Calculated properties

ωB97M-V//ωB97X-D3(BJ) run on gaseous CH3CF(CH2)CH3 (remark: not checked against measurements) finished: adiabatic IP (cation undergoes rearrangement) = 6.83 eV
PBE0-D3(BJ)//ωB97X-D3(BJ) run on gaseous BHEt, name: ethylhydridoboron finished: IP_ad = 6.93 eV
r²SCAN-D4//ωB97X-D3(BJ) run on gaseous SiF2ClBr, name: bromochlorodifluorosilane finished: IP_ad = 11.09 eV
CCSD(T)//ωB97X-D3(BJ) run on gaseous GaMe2(NH2), name: amidodimethylgallium (remark: not checked against measurements) finished: IP_ad = 8.69 eV
PBE0-D3(BJ)//ωB97X-D3(BJ) run on gaseous Co(CO)2(NO)(N2), name: dicarbonyl(dinitrogen)(nitrosyl)cobalt (remark: not checked against measurements) finished: IP_ad = 7.64 eV, vertical EA = 0.63 eV, adiabatic EA (anion relaxes to weakly associated fragments) = 1.27 eV, anion vertical detachment energy (anion consists of loosely bound fragments) = 2.13 eV
ωB97M-V//ωB97X-D3(BJ) run on gaseous MoFCl4, name: tetrachlorofluoromolybdenum (remark: not checked against measurements) finished: IP_ad = 9.55 eV, vertical EA = 3.85 eV, electron affinity E(optimized neutral) − E(optimized anion) = 4.24 eV, E(neutral) − E(anion) at the anion's equilibrium geometry = 4.48 eV
r²SCAN-D4//ωB97X-D3(BJ) run on gaseous Ti(NMe2), name: (dimethylamido)titanium (remark: not checked against measurements; a ground state's spin is unsure) finished: IP_ad = 5.86 eV, vertical EA = 0.45 eV, electron affinity E(optimized neutral) − E(optimized anion) = 0.48 eV
ωB97M-V//ωB97X-D3(BJ) run on gaseous Mo(CF3)F4, name: tetrafluoro(trifluoromethyl)molybdenum (remark: not checked against measurements) finished: adiabatic IP (cation undergoes rearrangement) = 9.06 eV